DFT-LDA run on CuAl6 (I4/mmm), Ag substituting for Cu, 1 in 5 finished: density of states within about 0.4 eV of the Fermi level = 0.343 states/eV per atom
DFT (PBEsol) run on Mg-Hf-In compound MgHf₄In₅ (P4/mmm, tetragonal) finished: density of states within about 0.4 eV of the Fermi level = 0.572 states/eV per atom